DFT results

* bcc Mo(110) / 4 atomic planes of CsCl-type NiAl(110) / bcc Mo(110) junction, stack listed bottom to top, 6:4:6 surface unit cells, maximum strain 3.1%, twist between close-packed rows of successive crystals 16° then 16°: r²SCAN (remark: an idealized interface) interlayer gap between the NiAl and the upper Mo 2.30 Å, shortest Al-Mo distance across the top NiAl/Mo interface 2.69 Å, shortest Ni-Mo distance across the top NiAl/Mo interface 2.59 Å